crystal	space group	case	theory	remark	result
reaction As(SiH3)3(g) + e⁻ → As(SiH3)2(g) + SiH3⁺(g) + 2e⁻	-	-	r2SCAN-D4//ωB97X-D3(BJ)	not checked against measurements	thermochemical threshold energy at 0 K 11.05 eV
a-In–Ga–Zn–O with cation ratio In:Ga:Zn = 1:3:2	-	O atom (bonded to 1 Ga and 2 Zn; 3.25 Å from the defect) at interstitial H (charge -1; as H on metal; nearest metals Zn at 1.7 Å, Zn at 2.1 Å, Ga at 2.5 Å, In at 3.2 Å and Zn at 3.4 Å)	r2SCAN meta-GGA	not checked against measurements; a learned potential made the glass; usually not the lowest form at this charge; without the cell's charged background, about 0.2 eV higher per unit of positive charge; with the core hole its sign may differ	initial-state O 1s binding-energy shift (relative to its element's mean in the defect-free film) -0.30 eV; initial-state O 1s binding-energy shift (relative to the same atom without the defect) -0.17 eV
the gas-phase dissociation BHI → BH + I	-	-	PBE0-D3(BJ)//ωB97X-D3(BJ)	not checked against measurements	bond dissociation energy at 0 K 3.20 eV
amorphous InGaZnO4 quenched at 270 K/ps	-	O atom (of a hydroxyl; neighbours Ga at 1.92 Å (which has 5 O), Zn at 2.01 Å (4 O), In at 2.50 Å (5 O); H at 0.971 Å; 0.97 Å from the defect) at interstitial H (charge -1; as a hydroxyl; nearest metals Zn at 2.4 Å, Ga at 2.4 Å, Ga at 2.5 Å, In at 2.7 Å and Zn at 2.7 Å)	LAK ΔSCF on r2SCAN geometries	a learned potential made the glass; the structure isn't a minimum in HSE06; it may ionize in a larger cell; metals trap two of the electrons, and in HSE06 such forms are almost never as stable as charge +1; without the cell's charged background, about 0.2 eV higher per unit of positive charge	core-level O 1s binding-energy shift (relative to its element's mean in the defect-free film) 1.63 eV
the reaction Ni(EtCp)* + H* → Ni* + EtCpH* on Al/Ni-terminated NiAl(110)	-	EtCpH: 1-ethylcyclopentadiene	optB88-vdW//rev-vdW-DF2	this method puts whole depositions too far uphill	reaction energy (each species adsorbed separately) 1.60 eV
magnesium substituting for aluminum at the 180-degree domain wall on (21-30) in wurtzite AlN	-	an IDB* with a kink every 2½ cells, whose step moves those kinks, at +2% biaxial strain across the polar axis, charge -1, one defect per 82 Å² of wall	r2SCAN+rVV10	not checked against measurements; uncorrected for its images' field, which can attract the wall	barrier for the wall to step through the defect (easier direction) 0.710 eV; barrier for the wall to step through the defect (harder direction) 0.716 eV; highest overall climb for the wall to pass the defect (easier direction) 0.935 eV; highest overall climb for the wall to pass the defect (harder direction) 1.006 eV
a-HfO2 with an OH site density of 6.7 sites/nm²	-	reaction OH* + PhPO3H2 → C6H6O3P* + H2O (with further changes of bonds; PhPO3H2 = phenylphosphonic acid), 1.19 nm² cell, gas at 10 Pa	transition-state theory on optB88-vdW//r2SCAN+rVV10	r2SCAN+rVV10 missed its lab check on sticking probabilities; one patch of a glass that a learned potential made; other bonds change too; with estimated vibrations	log10 of the net rate per site in s⁻¹, ignoring competing reactions (150 °C) 4.3; log10 of the net rate per site in s⁻¹, ignoring competing reactions (250 °C) 4.3; log10 of the net rate per site in s⁻¹, ignoring competing reactions (350 °C) 4.2; log10 of the net rate per site in s⁻¹, ignoring competing reactions (450 °C) 4.2
H-passivated Si(001)-(2×1) with +3.0% biaxial in-plane strain	-	reaction SiCl2(g) + H* → SiHCl2* (insertion in a surface bond) at a surface Si atom, 2.51 nm² cell	r2SCAN+rVV10	-	length of the new Si-Si bond in the product 2.35 Å; length of the new Si-H bond in the product 1.48 Å
polar orthorhombic ZrO2 (space group Pca2_1) with 6.25% of the cations replaced by La and 6.25% by Nb	-	(001) film at +2% biaxial strain, one quasi-random Zr28La2Nb2O64 cell, single domain, axis 1 the long one and 3 along the polarization as counted from fluorite	DFT-LDA	not checked against measurements	elastic constant C44 78 GPa; elastic constant C55 68 GPa; elastic constant C66 98 GPa
gas-phase electron-impact dissociative ionization e + Ru(CO)2(NH3) → Ru(CO)(NH3)⁺ + CO + 2e	-	-	PBE0-D3(BJ)//ωB97X-D3(BJ)	not checked against measurements; a ground state's spin is unsure	thermochemical threshold energy at 0 K 8.65 eV
layered hexagonal (held flat) Al0.67Sc0.33N with P on 8.33% of the anion sites	-	stress-free, one quasi-random Al32Sc16P4N44 cell	DFT (PBEsol)	not checked against measurements	energy relative to the wurtzite phase 146.5 meV per formula unit
B impurity at the coincidence-matched Rh(111)/Ta(110) (bcc) heterointerface	-	one solute atom per 0.75 nm², matched at 6:5 surface cells, rotated by 19.5°, Ta strained by -0.4% and -2.4%	r2SCAN meta-GGA	this method missed its lab check; an idealized interface, with no sites tried inside the Ta; the host has moments that may be an artifact; the conductor would break within itself first	Rice-Wang change in the work of separation per solute atom (negative if embrittling) (solute on the Ta fracture surface) 0.37 eV; change in the work of separation per area (solute on the Ta fracture surface) 0.08 J/m²
gas-phase reaction AlMe2Cl → AlMeCl + Me	-	-	PBE0-D3(BJ)	-	Al-C distance to the leaving ligand in the reactant 1.941 Å; total Wiberg-Mayer bond order to the leaving ligand 0.83; relaxed force constant of the bond that breaks 238 N/m; Bader charge on the leaving ligand in the reactant -0.74 e; electronic dissociation energy to unrelaxed fragments 383 kJ/mol
B/Lu co-substituted wurtzite AlN with cation-site fractions of 16.7% B and 16.7% Lu	-	stress-free, one quasi-random Al32B8Lu8N48 cell, single domain	r2SCAN meta-GGA	not checked against measurements	piezoelectric constant e33 1.63 C/m²; piezoelectric constant e31 -0.60 C/m²; piezoelectric constant e15 -0.21 C/m²; piezoelectric constant e31,f of a clamped film -1.29 C/m²
a-SiO2 with an OH site density of 4.1 sites/nm²	-	Mo(CO)6 adsorbed, 1.45 nm² cell	r2SCAN+rVV10	not checked against measurements; one patch of a glass that a learned potential made; the slab has a lower form	molecular adsorption energy (negative if bound) -0.76 eV
Ir(111) surface with a 1/4 ML (2×2) oxygen overlayer in fcc hollow sites	-	F atom (bonded to Ir of the surface) of adsorbed atomic F, coverage 0.98 per nm²	r2SCAN+rVV10	-	bond length F-Ir (to the surface) 1.94 Å; height above the adsorbate-free surface's top heavy atom 0.7 Å
gas-phase reaction Hf(OiPr)4 → Hf(OiPr)3 + OiPr	-	-	a collision-limit estimate on ωB97M(2)//PBE0-D3(BJ)	not checked against measurements	log10 of an upper bound on the high-pressure rate constant in s⁻¹ (200 °C) -34.5; log10 of an upper bound on the high-pressure rate constant in s⁻¹ (300 °C) -24.8; log10 of an upper bound on the high-pressure rate constant in s⁻¹ (400 °C) -18.0
a-In–Ga–Zn–O with cation ratio In:Ga:Zn = 2:2:1	-	H atom (of a hydroxyl; nearest O at 0.977 and 1.81 Å; its O has In at 2.09 Å (which has 5 O), In at 2.28 Å (6 O)) at interstitial H (charge +1; as a hydroxyl; nearest metals In at 2.4 Å, In at 2.6 Å, Ga at 2.7 Å, In at 3.1 Å and In at 3.3 Å)	r2SCAN meta-GGA	such values missed their lab check, which had only other elements; a learned potential made the glass; includes a lasting rearrangement of the glass	quadrupole coupling C_Q of ²H 0.259 MHz; field-gradient asymmetry η 0.06
gas-phase dissociative ionization e⁻ + ZnCpMe → ZnMe + Cp⁺ + 2 e⁻	-	-	B2GP-PLYP-D3(BJ)//ωB97X-D3(BJ)	not checked against measurements	thermochemical threshold energy at 0 K 11.28 eV
AlN (aluminium nitride)	P6_3mc	1/3[1-100](0001) slip, in the glide set	PBEsol on r2SCAN geometries	not checked against measurements	unstable stacking fault energy (relaxed only along the normal) 2358 mJ/m²; fault energy after the whole slip (relaxed only along the normal) 192 mJ/m²
gas-phase ion-pair formation e⁻ + W(NtBu) → W⁻ + NtBu⁺ (rearranged) + e⁻	-	-	PBE0-D3(BJ)//ωB97X-D3(BJ)	not checked against measurements	thermochemical threshold energy at 0 K 10.13 eV
Cu native-oxide surrogate, Cu2O(100) with 5.6 bridging OH per square nanometer	-	reaction BuPO3H2 → O2P(OH)Bu* + H* (by O-H scission; BuPO3H2 = butylphosphonic acid), 1.43 nm² cell, gas at 10 Pa	transition-state theory on rev-vdW-DF2//r2SCAN+rVV10	this method missed its lab check on sticking probabilities; a lower path may exist; the product can fall back, so it assumes a further step that takes 1 s; with estimated vibrations	log10 of the net rate per site in s⁻¹, ignoring competing reactions (150 °C) -0.2; log10 of the net rate per site in s⁻¹, ignoring competing reactions (250 °C) -3.3; log10 of the net rate per site in s⁻¹, ignoring competing reactions (350 °C) -5.5; log10 of the net rate per site in s⁻¹, ignoring competing reactions (450 °C) -7.0
polar orthorhombic (Pca21) Hf0.5Zr0.5O2 with Te on 3.12% of the cation sites	-	stress-free, one quasi-random Zr16Hf15TeO64 cell, single domain, axis 1 the long one and 3 along the polarization as counted from fluorite	HSE06 hybrid DFT	not checked against measurements	piezoelectric constant e33 -1.17 C/m²; piezoelectric constant e31 -1.89 C/m²; piezoelectric constant e32 -1.45 C/m²; piezoelectric constant e15 -0.32 C/m²; piezoelectric constant e24 0.57 C/m²
gas-phase dissociation TiCpF⁻ → TiCp⁻ + F	-	-	ωB97M-V//ωB97X-D3(BJ)	not checked against measurements; a ground state's spin is unsure	dissociation energy at 0 K 6.50 eV